DFT results

## PdCo4(10-11) surface (R-3m), 8.8 Å slab
r²SCAN results
magnetic moment: 1.60 μ_B/atom

## RhCa2F8(001) surface (C2/m), 8.5 Å slab
vdW-DF2 results
magnetic moment: 0.09 μ_B/atom

## AlCo2Ta(110) surface (Fm-3m), 4.2 Å slab
r²SCAN results
magnetic moment: 0.42 μ_B/atom

## Ga2NiRh3(11-20) surface (P-3m1), 6.3 Å slab
HSE results
magnetic moment: 0.32 μ_B/atom

## Pt3Co(111) surface (Pm-3m), 8.8 Å slab
HSE results
magnetic moment: 0.90 μ_B/atom

## Ni3Co2Fe3(110) surface (P4mm), 3.4 Å slab
r²SCAN results
magnetic moment: 1.94 μ_B/atom

## europium dihydride(010) surface (Pnma), 7.3 Å slab
mBEEF results
magnetic moment: 2.33 μ_B/atom

## VTiO4(010) surface (Imm2), 9.4 Å slab
LDA+U results
magnetic moment: 0.17 μ_B/atom

## FeNaP(101) surface (P4/nmm), 6.5 Å slab
GGA-PBEsol results
magnetic moment: 0.31 μ_B/atom

## CuPdCo8Ni (Cm)
r²SCAN results
magnetic moment: 1.44 μ_B/atom

## MnP-type iron monoarsenide(001) surface (Pnma), 11.8 Å slab
BEEF-vdW results
remark: not the ground state
magnetic moment: 0.44 μ_B/atom

## WV3Se8 (Cm), sheet, 2 layers
r2SCAN+D3(BJ) results
magnetic moment: 0.23 μ_B/atom

## U2N3 (P-3m1), (0001) surface, 11.3 Å film
PBEsol+SOC results
magnetic moment: 0.51 μ_B/atom

## ZnNi2SrF8(100) surface (Cmmm), 10.2 Å slab
r2SCAN+rVV10 results
magnetic moment: 0.33 μ_B/atom

## FeLa3C3 (Cmcm)
GGA-PBEsol results
magnetic moment: 0.06 μ_B/atom

## Ta8Pd, (100) film, about 10 Å thick, with Ti for the outermost Ta
r²SCAN results
remark: doubtful
magnetic moment: 0.14 μ_B/atom

## ordered Zr1.5Ti2.5CoAg3 (I4mm)
GGA-PBEsol results
remark: doubtful: it relaxed to a cell whose proportions differ from the given one's by over 8%
magnetic moment: 0.06 μ_B/atom

## CoCrP2 (Pmc21), (110) surface, 8.2 Å film
r²SCAN results
magnetic moment: 0.58 μ_B/atom

## Ru2Ir2Co5Pt (C2/m)
vdW-DF-C09 results
magnetic moment: 0.60 μ_B/atom

## MnCoPtAl (F-43m), (110) surface, 4.2 Å film
r²SCAN results
magnetic moment: 1.45 μ_B/atom

## ordered Hf0.5Ti0.5VO4, slab cut parallel to the (100) plane, thickness t ≈ 10 Å (ordered-cell indices), Se substitution at the outermost O sites
HISS results
magnetic moment: 0.20 μ_B/atom

## FeGe2, (100) film, about 9 Å thick, with Si for the outermost Ge
r²SCAN results
magnetic moment: 0.53 μ_B/atom

## Ba2NiF6 (P-3m1), (0001) surface, 9.0 Å film
r2SCAN+rVV10 results
magnetic moment: 0.22 μ_B/atom

## Ni2CoB(110) surface (Cmcm), 10.3 Å slab
HSE results
magnetic moment: 0.58 μ_B/atom

## Mg2NiS2O2 (Cmmm)
PBEsol+U results
magnetic moment: 0.22 μ_B/atom

## Bi2CeLi3 (C2/m)
r²SCAN results
magnetic moment: 0.17 μ_B/atom

## ZnPrSbO (P4/nmm)
HSE results
magnetic moment: 0.50 μ_B/atom

## Ni2TbB2C(100) surface (I4/mmm), 7.0 Å slab
HSE results
magnetic moment: 1.04 μ_B/atom

## BaVS3 (Cmc21), (010) surface, 22.8 Å film
HSEsol results
magnetic moment: 0.17 μ_B/atom

## GaNiAg2F8 (Cmmm)
r2SCAN+rVV10 results
magnetic moment: 0.08 μ_B/atom

## ordered Zr2.5Ti1.5CoAg3 (I4mm)
r²SCAN results
magnetic moment: 0.31 μ_B/atom

## Co3WTi2Ge3 (Amm2)
r²SCAN results
magnetic moment: 0.18 μ_B/atom